Computed values

## ordered Ge0.75Si0.25 [P3], neutral silicon vacancy (site 1 of 3), 72-site supercell, μ_Ge at the Ge-rich limit
SevenNet-l3i5 (machine-learned potential) results
defect formation energy: 1.81 eV

## CsRbSn2Bi2 [Cm]
PBEsol results
ΔH_f: -0.28 eV/atom

## A15 Mo3Ge, niobium-on-molybdenum substitution, 1 out of 24
r2SCAN results
average DOS within approximately ±0.4 eV of the Fermi level: 0.477 states/eV per atom

## Nb2CN (11-20) surface [P-6m2], 4.5-Å-thick slab
v2-sregTM results
average DOS within approximately ±0.2 eV of the Fermi level: 0.728 states/eV per atom

## InGaAlAs3 (11-20) surface [P3m1], 10.3-Å-thick slab
HSE06 results
calculated energy gap: 1.47 eV

## AlIn3SbTe3 [Immm]
r2SCAN results
V/N: 28.4 A^3/atom

## GeGaSbSe [P3m1], sheet, 2 layers
HSE06+D3 results
remark: doubtful
ionization potential: 5.28 eV

## Sb4Se3 [R-3m], neutral interstitial oxygen atom, 28-site supercell, μ_Se at the Se-rich limit
HSE06+D3(BJ) results
remark: doubtful: it includes the strain energy of another functional's geometry
defect formation energy: -0.87 eV